compound; symmetry; case; theory; remark; result; experiment
La2URu3; P6_3/mmc; -; PBEsol, from the Fermi surface; -; average Drude plasma frequency 1.89 eV; -
BaCu2As2; I4/mmm; -; r2SCAN meta-GGA; -; "calculated density 6.61 g/cm³; energy relative to competing phases 8 meV per atom; E_coh 3.73 eV per atom; DOS at the Fermi level 0.48 per eV per atom"; -
Na2TiO2S; C2/c; -; HSE06 hybrid DFT; -; "calculated smallest direct band-gap energy Eg,dir 3.92 eV; calculated density 2.54 g/cm³; energy relative to competing phases 15 meV per atom"; -
Li3NiMnO5; C2; -; r2SCAN+U; -; "largest atomic magnetic moment 2.60 μB; μ0M 0.00 T; E(lowest non-FM order) − E(FM) -13 meV per magnetic atom"; -
Ti2AlC MAX phase; P6_3/mmc; -; DFT (PBEsol); -; "calculated density 4.11 g/cm³; DOS at the Fermi level 0.32 per eV per atom"; density 4.1 g/cm³ (211 MAX phase)
Sc6MoO12; R-3; temperature: 300; Boltzmann equation in PET-MAD, on a structure that the potential relaxed and DFT didn't; -; "average lattice thermal conductivity at room temperature from the Boltzmann transport equation with a machine-learned potential 4.28 W/m·K; largest eigenvalue of the κl tensor at room temperature (MLIP + BTE) 6.01 W/m·K; smallest principal value of the MLIP-based BTE lattice thermal conductivity tensor at room temperature 3.42 W/m·K; ratio of maximum to minimum directional lattice thermal conductivity at room temperature from the Boltzmann transport equation with a machine learning interatomic potential 1.76; orientation-averaged phonon thermal conductivity at room temperature excluding phonon-isotope scattering (BTE with MLIP force constants) 4.29 W/m·K; mode-averaged relative phonon linewidth ⟨Γ/ω⟩ (MLFF + BTE, 300 K) 3.6 %"; -
LiHgB3O6; P2_1/c; -; HSE06 hybrid DFT; -; "calculated smallest direct band-gap energy Eg,dir 5.44 eV; calculated fundamental gap including spin–orbit effects 5.33 eV; calculated density 4.34 g/cm³; energy relative to competing phases 36 meV per atom"; -
Rb3Au3Sb2; R-3m; temperature: 600, carriers: holes, doping: 19; AMSET in r2SCAN with spin-orbit coupling; -; AMSET-predicted Seebeck coefficient α at nh = 10¹⁹ cm⁻³ and T = 600 K 491 μV K⁻¹; -
DyPd3Be2; P6/mmm; -; r2SCAN meta-GGA; 4f moments left out; magnetic moment 0.00 Bohr magnetons per atom; -
LiLaI2; P-3m1; -; r2SCAN+rVV10; -; calculated E_gap 0.00 eV; -
NaNbSe2; P63/mmc; -; DD-r2SCANH with spin-orbit coupling; -; calculated E_gap 1.06 eV; -
Na3BN2; C2/m; -; r2SCAN+rVV10; -; ΔHf -0.63 eV per atom; -
ZnInGaO4; R3m; -; r2SCAN meta-GGA; -; "electronic dielectric constant 4.08; lowest zone-center optical phonon frequency 90 1/cm; highest zone-centre phonon wavenumber with the longitudinal-optical (LO) correction 664 1/cm"; ZnInGaO4 (phase not stated): electronic permittivity 3.6
Te3O8; C2; -; r2SCAN+rVV10; -; total (electronic + ionic) dielectric constant 13.2; -
InBi; P4/nmm; -; r2SCAN meta-GGA; -; "calculated density 8.52 g/cm³; energy relative to competing phases 57 meV per atom; DOS at the Fermi level 0.25 per eV per atom"; -
Sr2Rh4IrB4; Fmmm; -; linear response in r2SCAN; -; dimensionless e-ph coupling constant 0.58; -